DFT results

Formula, Space group, Method, Remark, Electro-optic coefficient r22 [pm/V], Electro-optic coefficient r21 [pm/V], Electro-optic coefficient r62 [pm/V], Electro-optic coefficient r32 [pm/V], Electro-optic coefficient r61 [pm/V], Electro-optic coefficient r43 [pm/V]
Sr6Nb2O11, #1, r²SCAN, signs depend on the cell's orientation, -0.78, -0.50, -0.42, 0.33, -0.31, 0.21